Computed values

ZrGeO₄(100) (I4₁/amd, #141), top layer O, then ZrGeO₂, from the bulk band edges / DFT-r2SCAN / conduction band minimum below the vacuum level: 3.0 eV
Nb4NiSi (P4/mcc), (001) surface, ending in NiSi over 4 Nb / DFT-r2SCAN / work function φ: 4.5 eV
CeSiO₄ (I4₁/amd, #141), Pr at the Ce position, Δμ at the growth limit of lowest defect ΔH_f / r2SCAN with HSE06 band edges (remark: further charges may be stable) / formation energy at the VBM for charge state +1: 2.29 eV / formation energy at the VBM for charge state 0: 2.03 eV / formation energy at the VBM for charge state -1: 2.47 eV
Ca₄NiO₆(112̄0) (R3̄c, #167), top layer 2 Ca, then 2 O / r2SCAN+U / Δz of surface Ca (positive away from the slab center): -0.23 Å
Na₅H₂₉I₂O₂₄(101) (P1̄, #2), top layer 3 H, then H, from the bulk band edges / r2SCAN+rVV10 / conduction band minimum below the vacuum level: 3.6 eV
TlPaI₆ (C2/m, #12) / DFT-HSE06 / calculated monolayer energy gap: 2.53 eV
ZnAlON(010) (Pmc2₁, #26), top layer Zn, then N, from the bulk band edges / DFT-r2SCAN / conduction band minimum below the vacuum level: 3.7 eV
Zr₂TiC₃(101̄2) (P3̄m1, #164), top layer Zr₂TiC₃, then Zr₂TiC₃ / DFT-r2SCAN / Δz of surface Zr (positive away from the slab center): -0.03 Å / Δz of surface Ti (positive away from the slab center): -0.20 Å